Calculated properties

trigonal ScInF₆ [P3̄m1, no. 164]; DFT (PBEsol) (remark: doubtful); m_h* (harmonic average over directions) 3.616 m_e
eskolaite (chromic oxide), biaxially strained by -1% in the (101̄0) plane; DFT (r2SCAN) (remark: doubtful); m_h* (harmonic average over directions) 2.885 m_e
cubic Na₄H₃F [Pm3̄m, no. 221], uniaxially strained by -1% along [110]; rev-vdW-DF2 (remark: doubtful); m_h* (harmonic average over directions) 1.488 m_e
monoclinic ZnPdP₄ [Pc, no. 7], uniaxially strained by -3% along [001]; DFT (PBE) (remark: doubtful: the gap is so narrow that the bands may be inverted); m_h* (harmonic average over directions) 0.518 m_e